Simulation summary

Within SevenNet-0 (machine-learned potential), the (0 1 0) facet of Hf₂CN [Pmmn, #59] (6.9 Å film) is found to have a surface energy per unit area of 1.46 J/m².
The (11-20) facet of NaBiTe₂ [R-3m, #166] (6.8 Å film) was studied in DFT (PBE), where its surface energy per unit area equals 0.44 J/m².
The (11-20) surface of GeSiCSn [P3m1] (7.4 Å film) was studied in RPBE (remark: doubtful: it includes the strain energy of another functional's geometry), where its surface energy per unit area equals 0.63 J/m².
The (11-20) surface of CuNbO3 [R-3c] (5.1 Å film) was studied in DFT (PBE) (remark: doubtful: it includes the strain energy of another functional's geometry), where its surface energy per unit area equals 0.56 J/m².
The (001) surface of rock-salt SnP [Fm-3m] (11.2 Å film) was studied in revPBE (remark: doubtful: it includes the strain energy of another functional's geometry), where its surface energy per unit area equals 0.33 J/m².
The (0 1 0) facet of Mg₅ZnO₆ [Cmmm, #65] (19.0 Å film) was studied in DFT (PBEsol), where its surface energy per unit area equals 0.99 J/m².
The (100) surface of Hf3Ge2 [P4/mbm] (7.2 Å film) was studied in DFT (r2SCAN) (remark: doubtful: it includes the strain energy of another functional's geometry), where its surface energy per unit area equals 2.31 J/m².
The (0001) facet of tellurium-I (17.9 Å film) was studied in DFT (PBE), where its surface energy per unit area equals 0.41 J/m².
Within EAM (force field), the (11-20) surface of PtNi2CuAl6 [P3m1] (4.1 Å film) is found to have a surface energy per unit area of 1.12 J/m².
Within DFT (PBEsol), the (0 0 1) facet of fcc palladium (9.7 Å film) is found to have a surface energy per unit area of 1.93 J/m². Measurements on Pd (fcc, Fm-3m) find a mean surface energy of 2.1 J/m².
The (11-20) facet of MnNiAl [P6₃/mmc, #194] (8.3 Å film) was studied in DFT (PBE), where its surface energy per unit area equals 1.88 J/m².
The (1 1 0) facet of rutile (titania) (6.5 Å film) was studied in DFT (r2SCAN), where its surface energy per unit area equals 0.51 J/m². Experimentally, TiO2 (rutile, P42/mnm) has a mean surface energy of 2.2 J/m² (anhydrous surface).
The (1 0 0) facet of TiVO₄ [I-4m2, #119] (7.5 Å film) was studied in PET-OMat-S (machine-learned potential), where its surface energy per unit area equals 0.47 J/m².
Within SevenNet-l3i5 (machine-learned potential), the (0001) facet of alpha-quartz silicon dioxide (9.1 Å film) is found to have a surface energy per unit area of 2.19 J/m². When SiO2 (quartz, P3121) is measured, the mean surface energy is 0.78 J/m² (powder).
The (10-10) facet of InGaAlAs₃ [P6₃mc, #186] (7.1 Å film) was studied in MACE-MPA-0 (machine-learned potential), where its surface energy per unit area equals 0.47 J/m².
Within PET-OMAD-S (machine-learned potential), the (11-20) facet of Li₃Ga₂ [R-3m, #166] (8.7 Å film) is found to have a surface energy per unit area of 0.73 J/m².
Within DFT (PBE), the (001) surface of MnP-type NiSi [Pnma] (5.5 Å film) (remark: doubtful: it includes the strain energy of another functional's geometry) is found to have a surface energy per unit area of 1.89 J/m².
The (110) surface of TiGeSi [F222] (8.5 Å film) was studied in PET-OMat-S (machine-learned potential), where its surface energy per unit area equals 1.80 J/m².
Within DFT (PBE), the (0 0 1) facet of B11 TiCu (11.8 Å film) is found to have a surface energy per unit area of 2.52 J/m².
The (11-20) facet of NiAgIn [P3m1, #156] (8.9 Å film) was studied in MACE-MPA-0 (machine-learned potential), where its surface energy per unit area equals 0.76 J/m².
Within PET-OMat-S (machine-learned potential), the (1 1 0) facet of RuNiAl₂ [P4/mmm, #123] (8.5 Å film) is found to have a surface energy per unit area of 1.88 J/m².
Within PBE+D3, the (11-20) facet of Al₂AsSb [P3m1, #156] (8.4 Å film) (remark: doubtful: it includes the strain energy of another functional's geometry) is found to have a surface energy per unit area of 0.64 J/m².
The (11-20) facet of MgGePAs [R3m, #160] (4.0 Å film) was studied in PET-OMat-S (machine-learned potential), where its surface energy per unit area equals 0.28 J/m².
Within MEAM (force field), the (1 0 0) facet of PdNi [C2/m, #12] (8.5 Å film) is found to have a surface energy per unit area of 1.47 J/m².